## reaction Cu(hfac)2* → Cu(hfac)* + hfac* on Al-terminated θ-CuAl2(001) precovered with 2.7 C2H5 per nm², 1.83 nm² cell, hfac: hexafluoroacetylacetonate
RPBE//rev-vdW-DF2 results
remark: the surface itself rearranges; DFT didn't follow the whole path; it binds differently on the clean surface
coverage-induced shift of the transition-state energy from its clean-surface value, both relative to the gas phase: 1.67 eV

## Ti5Si3 in P63/mcm, Pt on Ti's site, the lowest of the inequivalent sites, rich limits set by the pure elements or spontaneous vacancies, ignoring other compounds
optB86b-vdW on r2SCAN geometries results
remark: not checked against measurements; a lower electronic state may exist
E_sol(Pt), Ti-rich, μ_Pt = E_bulk(Pt): 0.41 eV
E_sol(Pt), Si-rich, μ_Pt = E_bulk(Pt): -0.83 eV

## bare cubic TaN(100), distorted, Si atom (in Cl2HSi; bonded to H and 2 Cl, and to Ta of the surface) of reacted SiHCl3 (split into Cl2HSi (on Ta) and Cl (on Ta)), coverage 0.65 per nm²
r2SCAN+rVV10 results
remark: the thin slab distorts; the surface is metastable, as it has a lower form; other products may be lower
interatomic distance between bonded Si and H atoms: 1.49 Å
d_min(Si–Cl): 2.20 Å
max. Si-Cl bond distance: 2.22 Å
distance from adsorbate Si to the bonded surface Ta atom: 2.60 Å
vertical position with respect to the top non-H surface atom prior to adsorption: 1.9 Å

## the reaction RuCl4(g) + 2/3 B2H6(g) → Ru(s) + 4/3 BCl3(g) + 2 H2(g)
r2SCAN+rVV10//rev-vdW-DF2 results
remark: this method missed its lab check, putting depositions too far uphill
reaction energy from total electronic energies: -3.63 eV
ΔG_rxn (200 °C, each gas at 1 bar): -4.67 eV
ΔG_rxn (300 °C, each gas at 1 bar): -4.83 eV
ΔG_rxn (400 °C, each gas at 1 bar): -5.00 eV

## amorphous Ta2O5 with 4.7 OH/nm², reaction O-H* + Mo(NtBu)2(NMe2)2 → O-Mo(NtBu)2(NMe2)* + HNMe2 (Mo(NtBu)2(NMe2)2 = bis(tert-butylimido)bis(dimethylamido)molybdenum), 1.27 nm² cell
r2SCAN+rVV10 results
remark: not checked against measurements; one patch of a glass that a learned potential made; the slab has a lower form
final-state energy with products adsorbed, relative to reactants at infinite separation: -2.36 eV
overall reaction energy, separated reactants to separated products: -1.38 eV
by-product desorption energy: 0.98 eV

## (101) surface of α-cristobalite SiO2 with 4.9 F/nm², etch step (*O)3SiF + CF3(g) → (*O)2SiF• + *OCF3 (CF3• breaking the Si-O back bond, from the O side), 1.63 nm² cell
r2SCAN+rVV10 results
q_Bader(O, reacting atom) at the TS: -1.50 e
q_Bader(Si, reacting atom) at the TS: 3.38 e
q_Bader(C, reacting atom) at the TS: 1.85 e

## the gas-phase reaction AlHBr2 → AlBr2 + H
CCSD(T)//PBE0-D3(BJ) results
remark: not checked against measurements
DH_298 (bond dissociation enthalpy): 347.2 kJ mol⁻¹

## gas-phase dissociative electron attachment e⁻ + VCp → V⁻ + Cp
B2GP-PLYP-D3(BJ)//ωB97X-D3(BJ) results
remark: not checked against measurements
0 K thermochemical limit for the reaction: 3.17 eV

## InGaZnO4 in a low-density amorphous state at 5.24 g/cm³, O atom (bonded to 2 In and 1 Ga; 3.20 Å from the defect) at an O vacancy (charge +2; the missing O was bonded to 1 Ga and 2 Zn; nearest metals Zn at 1.9 Å, Zn at 2.0 Å, Ga at 2.2 Å, Zn at 3.3 Å and Ga at 3.5 Å)
LAK on r2SCAN geometries results
remark: such values missed their lab check; a learned potential made the glass
C_Q(¹⁷O): 4.64 MHz

## Si-O bond-breaking step in wet etching of SiO2 (modeled by the Si(OH)3-OSi(OH)F2 cluster) by liquid water, 3 further explicit waters, in pure water, associative path
ωB97M-V/SMD//B3LYP-D4 results
remark: this method missed its lab check
Gibbs free energy barrier at 25 °C (largest rise from the reactants or any preceding minimum): 67.9 kJ mol⁻¹
log10 of the reaction rate per bond in 1/s from the Eyring equation for pure water at 25 °C: 0.9

## Si(110) surface with each topmost Si atom capped by one hydrogen atom, reaction SiH3Me → SiH2Me* + H* (opening one of the surface's Si-Si bonds; SiH3Me = methylsilane), 1.25 nm² cell
optB88-vdW//r2SCAN+rVV10 results
remark: r2SCAN+rVV10 missed its lab check on barriers
ΔE‡ (from the adsorbed state): 2.62 eV
TS energy relative to separated reactants: 2.33 eV

## STHs (O-O peroxide defect, q = +2) in a-In-Zn-O (In/Zn = 1/5), charge +2, as a peroxide ion, with O bonded to Zn at 1.99 Å, Zn at 2.01 Å, and O bonded to Zn at 2.09 Å, Zn at 2.15 Å, In at 2.30 Å
r2SCAN meta-GGA results
remark: a learned potential made the glass; the holes would rather be in the valence band
length of the O-O bond: 1.511 Å
ω_max of the defect (harmonic, host fixed): 819 cm⁻¹
mean q_Bader of that O: -0.71 e